Task: estimate the r²SCAN result for 15R-silicon carbide.
Answer: density 3.22 g cm⁻³, energy above the lowest-energy combination of other phases -297 meV/atom and E_coh per atom 6.44 eV atom⁻¹
In experiments on it, the density is 3.21 g/cm³ (15R). In experiments on SiC (phase not stated), the cohesive energy is 6.34 eV per atom.

Q: What does r2SCAN, against HSE06's band edges give for O vacancy in Hf3SnO8 (P2/c)?
A: The O vacancy donor level below the CBM is 2.91 eV, the energy separation between the deepest defect level and the nearest band edge is 2.91 eV and the defect acceptor level above the valence band edge is 4.58 eV.

Q: What does r²SCAN give for Zn2Hg5CaS8 (#111)?
A: The average volume per atom is 25 Å³/atom.

Task: estimate the r²SCAN result for the (102) facet of AlInCu2Pt2Hf2 (#115).
Answer: specific surface energy 1.8 J m⁻²

Task: estimate the r2SCAN+rVV10 result for Nb16CsSi4Te16 (#83).
Answer: average volume per atom 28 Å³/atom

Task: estimate the r2SCAN+U result for Al4NiBeO8 (#186).
Answer: calculated bandgap 4.5 eV

Task: estimate the HSEsol result for Sr2ScO2(BO3) (Ima2).
Answer: calculated bandgap 5.8 eV

Task: estimate the r²SCAN result for Rh4CoFe3 (#229).
Answer: shear modulus G 96 GPa and Young's modulus of elasticity 251 GPa

Task: estimate the r²SCAN result for PtRb2H4 (#136).
Answer: density 4.24 g cm⁻³, energy above the lowest-energy combination of other phases -39 meV/atom and E_coh per atom 2.84 eV atom⁻¹

Task: estimate the r²SCAN result for SnAgSbTe3 (#156).
Answer: compression modulus 44 GPa

Q: What does r2SCAN+rVV10 give for ilmenite-type SnTiO3?
A: The average volume per atom is 15 Å³/atom.

Q: What does r²SCAN give for BePt (#198)?
A: The formation enthalpy is -0.7 eV atom⁻¹.